Computed values

When the reaction O-H* + Ru(dmpd)2 → O-Ru(dmpd)* + Hdmpd (Ru(dmpd)2 = bis(2,4-dimethylpentadienyl)ruthenium) at a full inhibitor layer of bis(dimethylamino)dimethylsilane (bound by SiMe2(NMe2)2 + H* → SiC4H12N* + C2H7N; 0.7 per nm²) on SiOCH model surface of methylated a-SiO2 (2.8 Si-CH3/nm², 1.4 OH/nm²) (1.45 nm² surface unit cell) is calculated with rev-vdW-DF2//r2SCAN+rVV10 (remark: not checked against measurements; a higher saddle may lie on the way; from a constrained structure, not a true saddle; one patch of a glass that a learned potential made; the slab may have a lower form; the true top may be higher), the ΔE_TS (vs. separated reactants) is 2.25 eV, the activation barrier relative to the adsorbed state is 2.91 eV and the transition-state destabilization by the inhibitor (positive if raised), inhibited minus uninhibited surface at their respective best sites is 1.75 eV.
When one F atom replacing one O atom in a-InGaZnO4 (charge +1, as a fluoride ion, with F bonded to Ga at 1.92 Å, Ga at 2.09 Å, Zn at 2.18 Å) is calculated with DFT (r2SCAN) (remark: a learned potential made the glass), the harmonic frequency of the defect's highest localized mode with the host clamped is 427 1/cm and the QTAIM charge of that F atom is -0.80 e.